Simulation summary

We ran DFT-r2SCAN on a Fe interstitial in β-MoSi2 in #180 and found that its shortest Fe–Si bond length, q = -1 is 2.03 Å.
We ran DD-RSH-CAM on a Fe dopant on a Si site in tetragonal ordered Ge0.25Si0.75 in #115 (at the 2g position of the ordered alloy, a site surrounded by 2 Si and 2 Ge atoms at 2.38 Å on average) and found that its shortest Fe–Si bond length, q = 0 is 2.44 Å, its off-center distance of the Fe dopant, charge state 0 is 0.05 Å, its shortest Fe–Si bond length, q = -1 is 2.44 Å and its off-center distance of the Fe dopant, charge state -1 is 0.03 Å.
We ran DFT-HSE06 on Fe on Si's site in diamond cubic Si in Fd-3m and found that its shortest Fe–Si bond length, q = 0 is 2.38 Å, its off-center distance of the Fe dopant, charge state 0 is 0.04 Å, its shortest Fe–Si bond length, q = -1 is 2.36 Å and its off-center distance of the Fe dopant, charge state -1 is 0.01 Å.
When a Fe interstitial in B20 RuSi is calculated with DFT-HSE06 (remark: this charge state isn't settled), the shortest Fe–Si bond length, q = +1 is 2.08 Å, the shortest Fe–Si bond length, q = 0 is 2.09 Å, the shortest Fe–Si bond length, q = -1 is 2.10 Å and the shortest Fe–Si bond length, q = -3 is 2.11 Å.